First-principles data

Calculations on a V_Si-3H complex near the Si3N4/Si(001) interface (1.2 Å into the Si from interface 1) with HISS (remark: one site in one model; a nearby site is lower; a lower state of another sort isn't counted; includes a wider rearrangement of the stack; its depth differs with its charge; the same calculation in HSE06 missed its lab check) yield an ε(+1/0) − E_VBM, Si of 0.18 eV.

Calculations on an In atom (with a share of the trapped electrons; neighbours O at 2.15, 2.20, 2.31 and 2.61 Å; nearest metal In at 2.87 Å; 5.34 Å from the defect) at interstitial H (charge -1; as a hydroxyl; nearest metals Ga at 2.4 Å, Zn at 2.5 Å, In at 2.6 Å, Zn at 2.8 Å and Zn at 2.8 Å) in a-In–Ga–Zn–O with cation ratio In:Ga:Zn = 1:3:2 with LAK ΔSCF on r2SCAN geometries (remark: not checked against measurements; a learned potential made the glass; metals trap two of the electrons, and in HSE06 such forms are almost never as stable as charge +1; without the cell's charged background, about 0.2 eV higher per unit of positive charge) yield a core-electron binding energy shift ΔCEBE of In 3d from the In mean in the defect-free film of 0.00 eV.

Calculations on the reaction GaCl3(g) → GaCl2* + Cl* (dissociative adsorption; GaCl2 goes to the As atom and Cl to the Ga atom) at two bonded surface atoms (bare Ga and bare As) on clean (110) surface of GaAs (1.35 nm² cell) with rev-vdW-DF2//r2SCAN+rVV10 (remark: r2SCAN+rVV10 missed its lab check on barriers) yield a surface reaction barrier from the adsorbed reactant, E_act of 0.73 eV, an E_TS relative to separated reactants of -1.27 eV and a reverse barrier of 0.29 eV.

With r2SCAN meta-GGA, we obtain for a substitutional Ge impurity at the Zn site (Ge_Zn) in cubic zinc sulfide (net spin 0 μB at charge +2 and 1 μB at charge +1) (remark: this method missed its lab check) a trap level E_t − E_v (2+/1+) of 1.07 eV and a trap depth E_c − E_t (2+/1+) of 1.64 eV.